{"compound": "orthorhombic ordered Mg₀.₅Zn₀.₅O", "space_group": "Pmc2₁", "system": "Bi dopant on a Mg site, atomically ordered alloy", "method": "DD-RSH-CAM", "remark": "a further charge may be stable", "most positive stable charge [e]": 1, "lowest stable net charge [e]": 0.00}
{"compound": "luzonite Ga₀.₇₅Al₀.₂₅As", "space_group": "P4̄3m", "system": "Zn interstitial, atomically ordered alloy", "method": "r2SCAN with HSE06 band edges", "remark": "a further charge may be stable; a lower state may be missing", "most positive stable charge [e]": 2}
{"compound": "cubic ordered Ga₀.₈₇₅Al₀.₁₂₅As", "space_group": "F4̄3m", "system": "K dopant on a Ga site, ordered-alloy host, Wyckoff position 24g, coordinated by 4 As atoms (mean bond length 2.46 Å)", "method": "hybrid DFT (HSE06)", "remark": "a further charge may be stable", "most positive stable charge [e]": 0.00, "lowest stable net charge [e]": -2}
{"compound": "cubic ordered Mg₀.₇₅Cd₀.₂₅Te", "space_group": "P4̄3m", "system": "Pd dopant on a Mg site, atomically ordered alloy", "method": "hybrid DFT (HSE06)", "most positive stable charge [e]": 1, "lowest stable net charge [e]": -2}